Simulation summary

Within r²SCAN, Ag at the Σ3 (110) twist grain boundary in bcc Mo (one solute atom per 0.84 nm²) (remark: only its sign was checked against measurements) is found to have a Δ(2γ_int) per solute atom in the Rice-Wang model, solute at its most stable site on either fracture surface (negative = embrittling) of -1.57 eV and a change in work of separation per unit area (solute at its most stable site on either fracture surface) of -0.30 J/m2.
Within PBEsol (partly with r2SCAN force constants) + T-matrix and Boltzmann transport, the Mo$_{\mathrm{i}}$ defect in wurtzite aluminium nitride (uncharged defects, concentration 1×10^20 cm^-3) (remark: the same calculation in r2SCAN missed its lab check; from a small supercell, whose images affect the defect strongly) is found to have a phonon thermal conductivity normal to the c-axis at room temperature of 111 W/(m·K) and a c-axis lattice thermal conductivity κ$_L$ at room temperature of 112 W/(m·K).
the gas-phase dissociative electron attachment e⁻ + AlCl(OEt) → AlCl + OEt⁻ was studied in B2GP-PLYP-D3(BJ)//ωB97X-D3(BJ) (remark: not checked against measurements), where its 0 K thermochemical limit for the reaction equals 1.27 eV.
an intermediate species in the vapor-phase ligand exchange of NbCl$_5$ with AlH$_3$ producing NbHCl$_4$ and AlH$_2$Cl (spin singlet, original and newly formed bonds coexisting) was studied in r2SCAN-D4//ωB97X-D3(BJ) (remark: not checked against measurements), where its relative enthalpy ΔH at 298 K (isolated reactants taken as zero) equals -128.0 kJ/mol.
The reaction RuCpEt(CO)2 → Ru(C5H5)Et(CO)* + CO* (RuCpEt(CO)2 = dicarbonyl(cyclopentadienyl)(ethyl)ruthenium) on bare Pt(111) (1.07 nm² cell, gas at 10 Pa) was studied in transition-state theory on r2SCAN+rVV10 (remark: this method missed its lab check on sticking probabilities; its electronic state is in doubt), where its log10 of the pre-exponential factor for the reaction from the adsorbed state in s⁻¹ at 250 °C equals 12.8 and its decadic logarithm of the rate coefficient in s⁻¹ for reaction out of the adsorbed state at 250 °C equals 9.6.
Within rev-vdW-DF2 with HSE06 band edges, the As$_{\mathrm{i}}$ defect in C-type yttrium(III) oxide (each chemical potential set to the energy per atom of the pure element) (remark: a lower state may be missing; not checked against measurements) is found to have a ΔH$_f$ (E$_F$ = E$_{VBM}$ + E$_g$/2) of 4.06 eV and a defect charge state q (E$_F$ at midgap) of 1 e.
Within r²SCAN, a near-interfacial H_i defect in the SiO$_2$-on-Si(001) structure (model #3) (within amorphous SiO$_2$, 5.6 Å off interface 1, attached to 1 O in charge state q = +1, to 1 Si in charge state q = -1) (remark: one site in one model; shallow levels aren't counted; its depth differs with its charge) is found to have a stable charge state q for E$_F$ = E$_V$ (Si) of 1 e and a charge state of lowest formation energy at the Si conduction band minimum of -1 e.
an isolated pair of neutral H and Ar atoms (lowest electronic state found, relative to the separate atoms) was studied in scalar-relativistic MP2 (remark: not checked against measurements), where its pair potential V(r) at r = 0.05 Å equals 3726.9 eV, its pair potential V(r) at r = 0.07 Å equals 2390.8 eV, its pair potential V(r) at r = 0.1 Å equals 1433.1 eV, its pair potential V(r) at r = 0.125 Å equals 1013.7 eV, its pair potential V(r) at r = 0.15 Å equals 753.3 eV and its pair potential V(r) at r = 0.2 Å equals 462.9 eV.